Computed values

Calculations on the etch step (*Ge)GeF3 → *GeF + GeF2(g) (GeF2 leaving; once the site has reacted with 2 HF) on H/Ge(110) at a coverage of one H on every top-layer Ge atom (computational cell spanning 1.36 nm² in the surface plane) with r2SCAN+rVV10 (remark: its k-points omit Γ, so the gap may be too wide) yield a highest occupied level of the slab relative to the vacuum level before reaction of -5.46 eV and a lowest unoccupied orbital energy of the initial slab on the absolute vacuum scale of -3.72 eV.
Calculations on the etch step (*O)2SiF2 + Cl2(g) → (*O)SiClF2 + *OCl (Cl2 breaking the Si-O back bond; once the site has reacted with 1 HF) on α-cristobalite SiO2(101) surface with a coverage of 4.9 F/nm² (computational cell spanning 1.63 nm² in the surface plane) with r2SCAN+rVV10 yield a highest occupied level of the slab relative to the vacuum level before reaction of -9.26 eV, a lowest unoccupied orbital energy of the initial slab on the absolute vacuum scale of -2.27 eV and a change in surface-normal dipole per cell with products adsorbed vs. the pre-reaction surface (outward positive) of 0.07 e Å.
Calculations on the etch step (*N)(*O)2Si(NH2) + HF(g) → (*O)2SiF(NH2) + *NH (HF breaking the Si-N back bond) on amorphous Si2N2O with 1.7 NH2, 3.4 OH and 3.4 NH per nm² (at the Si that starts bonded to O at 1.63, O at 1.64, N at 1.71 and N at 1.72 Å, whose 1.72 Å bond breaks, 1.18 nm² cell) with r2SCAN+rVV10 (remark: one patch of a glass that a learned potential made; one site of one small amorphous model; the surface is metastable, as it has a lower form) yield a highest occupied level of the slab relative to the vacuum level before reaction of -5.58 eV, a lowest unoccupied orbital energy of the initial slab on the absolute vacuum scale of -1.15 eV, a change Δp in the outward component of the cell's electric dipole moment from the starting surface to the activated complex of -0.08 e Å and a transition-state Hirshfeld charge of the reacting nitrogen atom of -0.30 e.
With r2SCAN+rVV10, we obtain for the etch step (*N)2SiF2 + HCl(g) → (*N)SiClF2 + *NH (HCl breaking the Si-N back bond; once the site has reacted with 1 HF) on a-Si3N4 surface model with 4.3 NH2 sites and 4.3 NH sites per nm² (Si site, starting coordination 2 F (1.59, 1.60 Å) + 2 N (1.71, 1.73 Å), rupture of the 1.71 Å bond, lateral cell area 1.16 nm²) (remark: one patch of a glass that a learned potential made; one site of one small amorphous model; the surface is metastable, as it has a lower form) a highest occupied level of the slab relative to the vacuum level before reaction of -5.00 eV and a lowest unoccupied orbital energy of the initial slab on the absolute vacuum scale of -1.09 eV.
Calculations on the etch step (*Si)2(*SiBr)SiBr + NH3(g) → (*Si)2(*SiBr)Si(NH2) + HBr(g) (NH3 replacing Br) on Si(100)-(2×1):Br with one Br per dimer atom (computational cell spanning 1.18 nm² in the surface plane) with r2SCAN+rVV10 (remark: its k-points omit Γ, so the gap may be too wide) yield a highest occupied level of the slab relative to the vacuum level before reaction of -5.95 eV, a lowest unoccupied orbital energy of the initial slab on the absolute vacuum scale of -4.47 eV, an E_HOMO − E_vac of the slab (after the step, any gaseous product desorbed) of -5.78 eV and a position of the slab's lowest empty electronic level after the step and loss of any gaseous product (vacuum level set to zero) of -4.28 eV.
Calculations on the etch step *AlF2 + *N + HF(g) + HF(g) → *AlF2-F + *N-H + HF(g), where F is shared with Al (HF splitting its H-F bond over AlF2 and N, with a second HF as the proton's relay) on AlN(0001) partially F-terminated (0.75 F per top Al) (computational cell spanning 1.00 nm² in the surface plane) with r2SCAN+rVV10 (remark: one edge is a state of the slab's back; the polar slab has an unscreened field) yield a highest occupied level of the slab relative to the vacuum level before reaction of -8.38 eV and a lowest unoccupied orbital energy of the initial slab on the absolute vacuum scale of -4.91 eV.
Calculations on the reaction O-H* + Mg(EtCp)2 → O-Mg(EtCp)* + EtCpH (first ligand exchange) on hydroxylated α-Al2O3(0001), with 15.3 bridging OH per nm² (1.37 nm² cell) with r2SCAN+rVV10 yield a highest occupied level of the slab relative to the vacuum level before the reaction of -5.57 eV, a position of the initial slab's lowest empty electronic state relative to E_vac of -0.60 eV, an E_HOMO − E_vac of the slab after the reaction step with any gaseous product removed of -5.18 eV and a slab ε_LUMO referenced to the vacuum level (after the step, any evolved gas removed) of -1.18 eV.
Calculations on the etch step (*Si)GeCl3 + *Ge-Cl → *Si + *Ge + GeCl4(g) (GeCl4 leaving, with a neighbour's Cl; once the site has reacted with 2 Cl2) on Si0.5Ge0.5(100)-(2×1), with one Cl on each dimer atom (at the Ge that starts bonded to Cl at 2.18, Cl at 2.18, Cl at 2.19, Cl at 2.78 and Si at 2.53 Å, whose 2.53 Å bond breaks, 1.22 nm² cell) with r2SCAN+rVV10 (remark: includes the strain of a crowded layer; its k-points omit Γ, so the gap may be too wide; may include the relief of strain in an etched pit; one random arrangement of the alloy) yield an E_HOMO − E_vac of the slab (after the step, any gaseous product desorbed) of -6.33 eV and a position of the slab's lowest empty electronic level after the step and loss of any gaseous product (vacuum level set to zero) of -5.61 eV.
With r2SCAN+rVV10, we obtain for the reaction O-H* + AlMeCl2 → O-AlCl2* + CH4 (first ligand exchange) on hydroxylated monoclinic HfO2(-111) surface bearing 2.3 terminal OH and 2.3 bridging OH per nm² (calculated in a cell of 1.31 square nanometers) a highest occupied level of the slab relative to the vacuum level before the reaction of -7.02 eV, a position of the initial slab's lowest empty electronic state relative to E_vac of -2.18 eV and a change in outward electric dipole moment per cell on forming the activated complex from the unreacted surface of -0.14 e Å.